crystal  case  method  remark  areal density of contacts from the film's O to the electrode's W [per nm²]  shortest length of contacts from the film's O to the electrode's W [Å]  mean length of contacts from the film's O to the electrode's W [Å]  areal density of contacts from the film's N to the electrode's W [per nm²]  shortest length of contacts from the film's N to the electrode's W [Å]  mean length of contacts from the film's N to the electrode's W [Å]
orthorhombic (Pca2_1) ZrO2(001) ferroelectric capacitor with W(110) electrodes at zero bias  8 cation planes thick, bcc W strained to fit the film, abrupt single-domain model, polarization counted from cubic fluorite, with 1/2 O removed and 1/2 N added for each outermost cation at its top interface, polarized toward the top interface, at the interface that the polarization points toward  r2SCAN+rVV10  not checked against measurements  3.8  2.02  2.07  11.3  2.03  2.16